First-principles data

At the SOGGA level, the (010) GaAu2Mg3Ca2 surface (Cm) (film 8.7 angstroms in thickness) shows a work function φ of 3.36 eV. According to DFT-r2SCAN, a neutral V vacancy in V6WSi (Pm-3) (32-atom cell, from the pure elements) has a defect formation enthalpy ΔH_f of 3.08 eV. At the DFT-PBEsol level, Ca substituting for Mg in MgZn3Ga2 (Immm) (1 in 6) shows a DOS within ~0.4 eV of E_F of 0.278 states/eV per atom. According to rVV10, a free-standing 2D crystal of AlPSe3 (R3) (4 layers thick) (remark: doubtful) has an electron affinity (EA) of 4.42 eV. At the DFT-HSE06 level, lanthanum dititanate (C2/m) shows a calculated largest E_g near the Fermi energy of 5.804 eV and a calculated gap between the highest occupied and lowest unoccupied levels of 5.804 eV. In experiments on La2Ti2O7 (monoclinic perovskite, P21), the band gap is 3.8 eV. At the PBEsol+DMFT level, an iron dopant on a vanadium site (site 1 of 3) in Ga2V3TaC2 (P3m1) (Fe doping level: 16.7%) shows a largest lasting magnetic moment of any d shell in the paramagnetic regime of 1.055 Bohr magnetons and a largest instantaneous d-electron local moment of 1.975 Bohr magnetons. At the DFT-PBEsol level, a cobalt dopant on a nickel site in Al3Cu2NiIr2 (Cmm2) (1 out of 4) shows a substitutional energy of 0.42 eV. According to HSEsol, Zn4MoTi5 (P4/mmm) has a DOS within ~0.4 eV of E_F of 0.548 states/eV per atom. At the DFT-PBEsol level, IrY2Ge (P21/m) shows a DOS within ~0.2 eV of E_F of 0.727 states/eV per atom, an arithmetic mean of the Voigt and Reuss shear moduli of 30.67 GPa, an aggregate Young's modulus Y (VRH) of 83.35 GPa, a Poisson's ratio (Voigt–Reuss–Hill average) of 0.359, a speed of sound (longitudinal, polycrystalline) of 4.056 km/s and a v_t (polycrystal) of 1.904 km/s. According to BEEF-vdW, GaAlTa16 (C2/m) has a DOS within ~0.4 eV of E_F of 0.946 states/eV per atom. At the DFT-PBEsol level, the (010) η-Sn4Au surface (Ccce) (film 11.8 angstroms in thickness) shows a work function φ of 4.07 eV. At the DFT (LDA) level, the (11-20) Sr2Zn2GeSn surface (P-6m2) (film 4.5 angstroms in thickness) shows an E_vac − E_VBM of 3.43 eV. At the rVV10 level, Mo2SSe2Te (P-6m2) shows a ΔH_f of -0.54 eV atom⁻¹. At the DFT-r2SCAN level, In3AlZr8 (Imm2) shows a density ρ of 6.949 g/cm^3, a mean distance to the closest neighbouring atom of 2.913 angstrom, an a-axis lattice constant of 5.023 angstrom, a cell parameter along the b axis of 12.05 angstrom, a c lattice constant of 8.698 angstrom and an In–neighbour distance averaged over the 11 closest atoms of 3.134 angstrom. At the DFT-HSE06 level, the (010) FeSrN2 surface (P21/c) (film 15.3 angstroms in thickness) (remark: doubtful: it includes the strain energy of another functional's geometry) shows a surface energy γ of 0.90 J/m2. According to r2SCAN+SOC, InIrY2 (P4/mmm) (remark: doubtful: it includes the strain energy of another functional's geometry) has a ΔH_f of -0.77 eV atom⁻¹.